## Mn3PN4 (P-43m, no. 215)
r²SCAN results
crystal density: 4.82 g cm⁻³
E_coh per atom: 4.68 eV per atom
density of states at the Fermi level: 0.17 per eV per atom

## Mo3SI4 (C2/m, no. 12), spin polarization neglected
r²SCAN results
formation enthalpy: -0.54 eV per atom

## BiSc2Se3Br3 (P2_1/m, no. 11)
HSE06 results
computed Eg (direct): 2.77 eV

## LiAlSe2 (I-42d)
DD-r2SCANH with spin-orbit coupling results
minimum direct energy gap less the fundamental gap with the dielectric-dependent hybrid DD-r²SCANH: 0.00 eV

## thallium palladium fluoride TlPdF3 (Pm-3m, no. 221)
HSE06 results
computed energy band gap: 3.47 eV

## manganese arsenide Mn3As2 (Pmc2_1, no. 26), transition: Néel
r2SCAN linear response, Monte Carlo results
Néel point calculated by the linear-response method: 784 K

## Bi2O2S (bismuth oxysulfide) (I4/mmm, no. 139)
r²SCAN results
formation enthalpy: -1.04 eV per atom

## LuIrGe (Pnma)
r²SCAN results
crystal density: 13.70 g cm⁻³
energy above the convex hull of competing phases: -45 meV/atom
E_coh per atom: 6.13 eV per atom
density of states at the Fermi level: 0.28 per eV per atom